Task: estimate the r2SCAN result for lithium aluminum selenide [I-42d, no. 122] (remark: without LO-TO splitting).
Answer: top optical phonon 383 cm⁻¹

Q: What does r2SCAN give for PdCu2Sn4 [R-3m] (remark: without LO-TO splitting)?
A: The top optical phonon is 192 cm⁻¹.